Crystal, Case, Method, Remark, Result
hydroxylated anatase TiO2 (001) facet with 4.7 singly coordinated OH groups per nm², "Cl atom (bonded to Si; one of 2 alike) of intact adsorbed SiCl4, 0.78 nm⁻² coverage", r2SCAN on r2SCAN+rVV10 geometries, the real surface's full reconstruction is left out, "Bader charge of Cl (ground state) -0.72 e; Bader charge of Cl (with the core hole, counting its charge) 0.03 e; adsorbate's gain of Bader electrons with the core hole (which overstates the charge transfer) 0.17; range of the initial-state Cl 2p3/2 shifts over the like atoms (highest less lowest) 0.11 eV"
"hydroxylated monoclinic HfO2(001), with 7.6 bridging OH per nm²", "Cl atom (bonded to Mo) of intact adsorbed MoO2Cl2, coverage 0.95 per nm²", r2SCAN on r2SCAN+rVV10 geometries, -, "Bader charge of Cl (ground state) -0.48 e; Bader charge of Cl (with the core hole, counting its charge) 0.13 e; adsorbate's gain of Bader electrons with the core hole (which overstates the charge transfer) 0.25"
hexagonal La2O3(0001) hydroxylated to 10.0 OH groups/nm², "Cl atom (in ClF, which has no bond to the surface; bonded to F; accepting an H bond from O) of reacted ClF3 (split into ClF2 (on La) and F (on La)), 0.83 nm⁻² coverage", r2SCAN on r2SCAN+rVV10 geometries, "one of several forms of this termination; the surface is metastable, as it has a lower form; other products may be lower", Bader charge of Cl (ground state) 0.32 e
H-terminated Si(100)-(2×1) (one H per dimer atom), "Cl atom (in Cl2Sb; bonded to Sb; one of 2 alike) of the adsorbed product of the step Si-H* + SbCl3 → Si-SbCl2* + HCl, 0.85 nm⁻² coverage", r2SCAN on r2SCAN+rVV10 geometries, the product may have lower forms, Bader charge of Cl (ground state) -0.56 e